Simulation summary

Crystal & Symmetry & Functional & Excess of the smallest direct bandgap over the fundamental bandgap at the DD-r2SCANH level [eV] \\
\hline
inverse spinel Mg$_{2}$TiO$_{4}$ & Imma, No. 74 & DD-r²SCANH & 0.04 \\
CsLiO & P2$_{1}$/c, No. 14 & DD-r²SCANH with spin-orbit coupling & 0.00 \\